Formula, Symmetry, Case, Functional, Remark, Formation energy E_f [eV]
rhombohedral InGa6P3As4, R3m, "neutral Va_Ga defect (site 3 of 6), supercell size: 42 atoms, reference: pure elements", HSE06 hybrid DFT, doubtful: it includes the strain energy of another functional's geometry, 4.25
monoclinic InAl5N5P, Cm, "neutral Va_N defect (site 4 of 5), supercell size: 36 atoms, reference: pure elements", r²SCAN+SOC, -, 2.85
monoclinic CsKAgSb, P2_1/m, "neutral Sb_i defect, supercell size: 32 atoms, reference: pure elements", DFT-LDA, doubtful: it includes the strain energy of another functional's geometry, 0.73
orthorhombic Sr2Rh5Ge4, Fmmm, "neutral Va_Ge defect, supercell size: 33 atoms, reference: pure elements", r2SCAN meta-GGA, -, 2.50
monoclinic Mg2La3In4, C2/m, "neutral Va_Mg defect, supercell size: 36 atoms, reference: pure elements", HSE06 hybrid DFT, doubtful: it includes the strain energy of another functional's geometry, 1.29
CaI2, R-3m, "neutral Ca vacancy, 36-atom cell, I-rich", r²SCAN+rVV10, -, 1.25
triclinic GaAsS3Se, P1, "neutral Se_S defect (site 2 of 3), supercell size: 36 atoms, reference: pure elements", MACE-MPA-0 (machine-learned potential), -, 0.07
tetragonal MgAu2Bi, P4/mmm, "neutral Va_Bi defect, supercell size: 32 atoms, reference: pure elements", MS0, doubtful: it includes the strain energy of another functional's geometry, 0.54
cubic NbCo4Cu, F-43m, "neutral Va_Cu defect, supercell size: 24 atoms, reference: pure elements", PET-OMat-S (machine-learned potential), -, 1.87
triclinic Cs2PSe5, P-1, "neutral Va_Se defect (site 5 of 5), supercell size: 32 atoms, reference: pure elements", r2SCAN meta-GGA, -, 0.41
tetragonal Mg3Pt12Ge, P4/mmm, "neutral Ge_Pt defect (site 2 of 5), supercell size: 32 atoms, reference: pure elements", r2SCAN meta-GGA, -, 0.80
monoclinic MgZnSe2, Cm, "neutral Va_Mg defect (site 2 of 2), in-plane biaxial strain of +0.8%, (10-10) orientation (pseudocubic {211}), 32-atom simulation cell, elemental phases as reference", PET-OMat-S (machine-learned potential), -, 4.44
monoclinic SrAu3Ge, C2/m, "neutral Sr_i defect, supercell size: 30 atoms, reference: pure elements", r²SCAN+SOC, doubtful: it includes the strain energy of another functional's geometry, 0.35
orthorhombic Ga5AlP3Sb3, Pmm2, "neutral Va_P defect (site 3 of 3), supercell size: 24 atoms, reference: pure elements", DFT (PBEsol), -, 2.91
tetragonal V14MoIr, P4/mmm, "neutral Va_V defect (site 2 of 5), supercell size: 32 atoms, reference: pure elements", r2SCAN meta-GGA, -, 2.45
tetragonal CaPd2GeSi, P4/nmm, "neutral Ge_Pd defect (4-fold site), supercell size: 40 atoms, reference: pure elements", DFT (PBEsol), -, 0.92